First-principles data

ωB97M-V//ωB97X-D3(BJ) gives the gas-phase ion-pair formation e⁻ + Ru(EtCp)Et(CO) → Ru(EtCp)(CO)⁺ + C2H5⁻ + e⁻ (remark: not checked against measurements) a thermodynamic threshold energy at 0 K of 9.40 eV.
B2GP-PLYP-D3(BJ)//ωB97X-D3(BJ) gives the gas-phase ion-pair formation e⁻ + Sn(OH)(dmap) → Sn(OH)⁻ + dmap⁺ (rearranged) + e⁻ (dmap: 1-dimethylamino-2-propoxo) (remark: not checked against measurements) a thermodynamic threshold energy at 0 K of 8.23 eV.
B2GP-PLYP-D3(BJ)//ωB97X-D3(BJ) predicts that the gas-phase dissociative electron attachment e⁻ + HfCp(NH2)2 → Hf(NH2)2⁻ + Cp (remark: not checked against measurements) has a thermodynamic threshold energy at 0 K of 4.33 eV.
ωB97M-V//ωB97X-D3(BJ) gives the gas-phase dissociative electron attachment e⁻ + MoCl4(OtBu) → MoCl4⁻ + OtBu (remark: not checked against measurements) a thermodynamic threshold energy at 0 K of -0.51 eV.
CCSD(T)//ωB97X-D3(BJ) predicts that the gas-phase ion-pair dissociation e⁻ + SbO(OH)2 → Sb(OH)2⁺ + O⁻ + e⁻ (remark: not checked against measurements) has a thermodynamic threshold energy at 0 K of 9.22 eV.
PBE0-D3(BJ)//ωB97X-D3(BJ) predicts that the IrCl3⁻ + F dissociation channel of electron attachment to an isolated IrFCl3 molecule (remark: not checked against measurements; a ground state's spin is unsure) has a thermodynamic threshold energy at 0 K of -0.11 eV.
r²SCAN-D4//ωB97X-D3(BJ) gives the gas-phase dissociative electron attachment e⁻ + CoOCl2 → CoOCl + Cl⁻ (remark: not checked against measurements; the double hybrid and the other functionals disagree) a thermodynamic threshold energy at 0 K of -1.14 eV.
ωB97M-V//ωB97X-D3(BJ) gives the gas-phase dissociative ionization e⁻ + ZnEt(tBu) → ZnEt + tBu⁺ + 2 e⁻ (remark: not checked against measurements) a thermodynamic threshold energy at 0 K of 9.10 eV.
PBE0-D3(BJ)//ωB97X-D3(BJ) gives the gas-phase dissociative ionization e⁻ + SnF(NH2) → SnF + NH2⁺ + 2 e⁻ (remark: not checked against measurements) a thermodynamic threshold energy at 0 K of 14.35 eV.
CCSD(T)//ωB97X-D3(BJ) predicts that the gas-phase dissociative ionization e⁻ + PCl2(NEtMe) → PCl(NEtMe)⁺ + Cl + 2 e⁻ (remark: not checked against measurements) has a thermodynamic threshold energy at 0 K of 9.94 eV.
CCSD(T)//ωB97X-D3(BJ) gives the HfBr⁻ + Cl dissociation channel of electron attachment to an isolated HfClBr molecule (remark: not checked against measurements) a thermodynamic threshold energy at 0 K of 4.61 eV.
B2GP-PLYP-D3(BJ)//ωB97X-D3(BJ) predicts that the gas-phase dissociative ionization e⁻ + MoO2(OiPr) → MoO(OiPr)⁺ + O + 2 e⁻ (remark: not checked against measurements) has a thermodynamic threshold energy at 0 K of 13.97 eV.
CCSD(T)//ωB97X-D3(BJ) gives the gas-phase dissociative ionization e⁻ + SnMe2(SiH3) → SnMe(SiH3)⁺ (rearranged) + CH3 + 2 e⁻ (remark: not checked against measurements) a thermodynamic threshold energy at 0 K of 8.94 eV.
B2GP-PLYP-D3(BJ)//ωB97X-D3(BJ) gives the gas-phase dissociative ionization e⁻ + AlH(OtBu) → AlH + OtBu⁺ (rearranged) + 2 e⁻ (remark: not checked against measurements) a thermodynamic threshold energy at 0 K of 9.42 eV.
PBE0-D3(BJ)//ωB97X-D3(BJ) gives the gas-phase dissociative ionization e⁻ + HOCl → ClO + H⁺ + 2 e⁻ (remark: not checked against measurements) a thermodynamic threshold energy at 0 K of 17.44 eV.
B2GP-PLYP-D3(BJ)//ωB97X-D3(BJ) predicts that gas-phase dissociative electron capture by [BCl3(thf)] producing [BCl3]⁻ and neutral tetrahydrofuran (thf: tetrahydrofuran) (remark: not checked against measurements) has a thermodynamic threshold energy at 0 K of 0.30 eV.
r²SCAN-D4//ωB97X-D3(BJ) predicts that the gas-phase dissociative electron attachment e⁻ + GaMe(OMe)2 → Ga(OMe)2⁻ + CH3 (remark: not checked against measurements) has a thermodynamic threshold energy at 0 K of 0.87 eV.
B2GP-PLYP-D3(BJ)//ωB97X-D3(BJ) predicts that the gas-phase ion-pair formation e⁻ + SiMe2Ph → SiMe2⁺ + Ph⁻ + e⁻ (remark: not checked against measurements) has a thermodynamic threshold energy at 0 K of 9.85 eV.
r²SCAN-D4//ωB97X-D3(BJ) predicts that the gas-phase dissociative electron attachment e⁻ + ZnCl2(CO) → ZnCl(CO) + Cl⁻ (remark: not checked against measurements; a ligand is only loosely held, with no true bond) has a thermodynamic threshold energy at 0 K of 0.89 eV.
CCSD(T)//ωB97X-D3(BJ) predicts that gas-phase negative ion formation via e⁻ + NiF2 → NiF + F⁻ (remark: not checked against measurements) has a thermodynamic threshold energy at 0 K of 1.88 eV.
CCSD(T)//ωB97X-D3(BJ) gives the gas-phase DEA pathway of SiH2(NH2) with SiH2⁻ as the ionic fragment and NH2 as the neutral fragment (remark: not checked against measurements) a thermodynamic threshold energy at 0 K of 2.34 eV.
B2GP-PLYP-D3(BJ)//ωB97X-D3(BJ) gives the gas-phase ion-pair formation e⁻ + GeMe2(iPr) → GeMe(iPr)⁺ + CH3⁻ + e⁻ (remark: not checked against measurements) a thermodynamic threshold energy at 0 K of 9.63 eV.
PBE0-D3(BJ)//ωB97X-D3(BJ) gives the gas-phase ion-pair formation e⁻ + Ti(OEt)2 → Ti(OEt)⁺ + OEt⁻ + e⁻ (remark: not checked against measurements) a thermodynamic threshold energy at 0 K of 9.30 eV.
ωB97M-V//ωB97X-D3(BJ) gives the gas-phase dissociative electron attachment e⁻ + Ta(NtBu)Cl3 → TaCl3⁻ + NtBu (remark: not checked against measurements; a ground state's spin is unsure) a thermodynamic threshold energy at 0 K of 4.78 eV.
CCSD(T)//ωB97X-D3(BJ) predicts that the gas-phase DEA pathway of Hf(SiH3)Cl3 with HfCl3⁻ as the ionic fragment and SiH3 as the neutral fragment (remark: not checked against measurements) has a thermodynamic threshold energy at 0 K of 1.20 eV.
B2GP-PLYP-D3(BJ)//ωB97X-D3(BJ) gives the gas-phase dissociative electron attachment e⁻ + Pt(MeCp)Me2 → Pt(MeCp)Me + CH3⁻ (remark: not checked against measurements; a ground state's spin is unsure) a thermodynamic threshold energy at 0 K of 2.49 eV.
r²SCAN-D4//ωB97X-D3(BJ) gives the gas-phase dissociative electron attachment e⁻ + Ti(SMe)4 → Ti(SMe)3 + SMe⁻ (remark: not checked against measurements) a thermodynamic threshold energy at 0 K of 1.45 eV.
r²SCAN-D4//ωB97X-D3(BJ) predicts that the gas-phase dissociative electron attachment e⁻ + RuCp → Ru + Cp⁻ (remark: not checked against measurements; an atom's spin-orbit lowering may be too small) has a thermodynamic threshold energy at 0 K of 1.43 eV.
ωB97M-V//ωB97X-D3(BJ) predicts that the gas-phase dissociative ionization e⁻ + BMe2Et → BMeEt + CH3⁺ + 2 e⁻ (remark: not checked against measurements) has a thermodynamic threshold energy at 0 K of 14.20 eV.
CCSD(T)//ωB97X-D3(BJ) gives the gas-phase dissociative electron attachment e⁻ + HfMeF3 → HfMeF2⁻ + F (remark: not checked against measurements) a thermodynamic threshold energy at 0 K of 6.09 eV.
r²SCAN-D4//ωB97X-D3(BJ) gives the gas-phase dissociative ionization e⁻ + SiF(NMe2) → Si(NMe2)⁺ + F + 2 e⁻ (remark: not checked against measurements) a thermodynamic threshold energy at 0 K of 12.80 eV.
CCSD(T)//ωB97X-D3(BJ) gives the gas-phase dissociative electron attachment e⁻ + Si2Me6 → SiMe2(SiMe3) + CH3⁻ (remark: not checked against measurements) a thermodynamic threshold energy at 0 K of 3.69 eV.